r2SCAN predicts that an O vacancy (charge 0) in amorphous InGaZnO_x (In/Ga/Zn molar ratio 10/1/1) (remark: not checked against measurements; a learned potential made the glass; with the core hole its sign may differ; some sites may ionize in a larger cell; some sites aren't minima in HSE06; some sites include a lasting rearrangement of the glass) has an O 1s core-level shift ΔE_B in the initial-state approximation, averaged over all O within 4 Å of the defect and referenced to those atoms without the defect (mean value for 26 sites) of 0.04 eV, a ΔBE(O 1s) (initial state, with defect minus without for the same atoms, mean over O at r ≤ 4 Å from the defect, min over 26 sites) of -0.07 eV, an initial-state O 1s binding energy shift (averaged over O atoms within 4 Å of the defect, relative to the same atoms in the defect-free structure, maximum of 26 sites) of 0.17 eV and a 1σ spread of the initial-state O 1s core-level shift over 26 defect sites, each averaged over all O within 4 Å of the defect, referenced to the same atoms without the defect of 0.06 eV. rev-vdW-DF2 gives the elementary step CHNCH* + * → CHNC* + H* on Pt(111) (remark: not checked against measurements) a reaction energy for separately adsorbed reactants and products of 0.21 eV. r2SCAN predicts that B_Ga in GaN has a d_NN(B–N) at q = +1 of 1.53 Å and an off-center distance of the B dopant, charge state +1 of 0.51 Å. PBEsol ΔSCF on r2SCAN+rVV10 geometries predicts that a Br atom (bonded to Ta of the surface; one of 2 alike) of reacted Br2 (split into 2 × Br (on Ta)) on TaN(100) (cubic, clean, distorted) (coverage 0.65 × 10¹⁴ cm⁻²) (remark: not checked against measurements; the thin slab distorts; the surface is metastable, as it has a lower form; the slab is probably too thin, so it may be 0.4 eV off; other products may be lower) has a Br 3d5/2 XPS BE shift (ref. Br bonded to Br in Br2 gas, adsorbate-free surface WF added) of -5.30 eV. HSE06 on r2SCAN+rVV10 geometries predicts that a parallel bilayer of H-WTe2 on SnS2 in AbC BcB stacking (sites lettered from the bottom, anions in capitals, strained to a common lattice) (remark: not checked against measurements) has a calculated VBM–CBM gap of 0.30 eV. r2SCAN+rVV10 gives the band of the antisymmetric deformation of CH3 bonded to N (mixed with the umbrella of CH3 bonded to N; the higher in wavenumber of 2 such; 2 modes per cell) at the reacting site before the step SiMe3* → SiMe2* + Me* (earlier: SiMe3(NMe2) dissociates at its bond to NMe2) on clean Ru(0001) surface (simulation cell of 1.0 nm²) an assigned motion's contribution to the vibrational band of 76 %. HSE06 (partly with r2SCAN force constants) + T-matrix predicts that As_i in baddeleyite-type HfO2 (charge state +3) (remark: not checked against measurements; the defect's scattering is probably a little low; a charged defect's resonance can depend on the cell's size; the host's anharmonic force constants fit less well than usual) has a lowest frequency of resonant phonon scattering, identified from phase shifts, sharp or broad of 3.1 THz. RPBE gives Si at the coincidence interface of Ir(111) with β-Si3N4(0001) (one solute atom per 1.60 nm², matched at 25:3 surface cells, rotated by 30°, Si3N4 strained by 3.2% and 3.2%) (remark: the same calculation in r2SCAN missed its lab check; an idealized interface, with no sites tried inside the Si3N4; the fracture surfaces are metastable) a solute-induced change in the work of separation per solute atom in the Rice-Wang model, solute on the Ir side after fracture (negative = embrittling) of 0.51 eV. HSE06 predicts that Si on Y's site next to interstitial O in cubic Y2O3 in Ia-3 (in its lowest form at each charge) (remark: the pair may not be bound; not checked against measurements) has a (3-/-) charge transition level above the VBM of 5.28 eV, a ∂(ε(-1/-3) − E_VBM)/∂P of 20 meV/GPa and a d(E_C − E_T)/dp, -1/-3 level of 9 meV/GPa. DD-r2SCAN gives Au on In's site in bixbyite In2O3 in Ia-3 (on the In site with 6 O neighbours at a mean 2.18 Å, net spin 1 μB at charge +1 and 0 μB at charge 0, in a metastable form at charge 0) (remark: one charge is never the lowest (negative U)) a generalized coordinate change ΔQ, charge states +1/0 of 2.93 amu^½ Å and a max. atomic displacement, +1/0 of 0.36 Å. HISS predicts that N on O's site near the interface of amorphous Al2O3 on amorphous InGaZnO4 (1.8 Å into the amorphous InGaZnO4 from interface 2, at a site bonded to 2 In + 2 Zn, Fermi level at the VBM of amorphous InGaZnO4, against N2 molecules and O2 molecules) (remark: one site in one model; includes a wider rearrangement of the stack; not converged with the cell's size; not checked against measurements) has an E^f (q = +2) of 0.97 eV. r2SCAN gives an O atom (bonded to 2 Ga and 1 Zn; 2.82 Å from the defect) at an O vacancy holding one H (charge +1; as H on metal; the missing O was bonded to 1 Ga and 3 Zn; nearest metals Ga at 1.8 Å, Zn at 2.0 Å, Zn at 2.3 Å, Zn at 3.1 Å and Ga at 3.4 Å) in amorphous Ga-Zn-O with Ga:Zn = 1:2 (remark: not checked against measurements; a learned potential made the glass; includes a lasting rearrangement of the glass; without the cell's charged background, about 0.2 eV higher per unit of positive charge; with the core hole its sign may differ) an initial-state ΔBE(O 1s) vs. the O mean in the defect-free film of 0.66 eV and an O 1s binding energy shift without final-state effects, relative to the same atom in the absence of the defect of 0.40 eV.